Calculated properties

1. hydroxyl-terminated alpha-Al2O3(0001) with 5.1 terminal and 5.1 bridging OH groups per square nanometer, surface Al atom (bonded to 3 O, and to Cl of the adsorbate; 1.7 Å below the adsorbate-free surface's top heavy atom) beside reacted SiMe3Cl (split into C3H9Si (on O) and Cl (on Al)), at a coverage of 0.73/nm²: HSE06 ΔSCF on r2SCAN+rVV10 geometries (remark: its lab check passed, but had no case like this; its calibration, in a metal, may not carry over; other products may be lower) core-level Al 2p3/2 binding energy (from the vacuum level of the adsorbate-free surface, calibrated to one measured line) 80.09 eV